Computed values

compound, space group, functional, distance to the next valence band [eV]
BaCa6O(AsO4)4, R-3m, r2SCAN, 0.00
K2YBiTe4, P2/m, r2SCAN+rVV10, 0.00
C16H8Br2F4N2, P-1, r2SCAN+rVV10, 0.03
Li4PdP2S8, P-1, r2SCAN, 0.12
Sr3Cu2Sc2O5S2, I4/mmm, r2SCAN, 0.00
In3PaF8, Pm-3m, r2SCAN, 0.00
YOF, Pbca, r2SCAN, 0.00
TaH6C2O2Br3, P-1, r2SCAN+rVV10, 0.00
Cs2PdSeS, Imm2, r2SCAN+rVV10, 0.45
Cs2La2Te3S, P3m1, r2SCAN+rVV10, 0.00
KNaSi2O5, P21/c, r2SCAN, 0.00
SrCaNI, R3m, r2SCAN+rVV10, 0.00
Ca2HfTiO6, P21/c, r2SCAN, 0.00
Si2H2S3, P-421c, r2SCAN+rVV10, 0.00
FrTlCl3, Fm-3m, r2SCAN+rVV10, 1.52
C5H10ErNO8, P21, r2SCAN+rVV10, 0.00
SnBrCl, Pnma, r2SCAN+rVV10, 0.00
IrSe2F, P3m1, r2SCAN+rVV10, 0.05
SrMgCdBr6, P-31c, r2SCAN+rVV10, 0.00
Sn4SiSe6, Cc, r2SCAN+rVV10, 0.03
Ca2IrH5, I4mm, r2SCAN, 2.27
KCaVO4, Cmcm, r2SCAN, 0.00
Ba2AgCuS2F2, P-4m2, r2SCAN, 0.00
C12H8Cl2N2Pb, C2/c, r2SCAN+rVV10, 0.00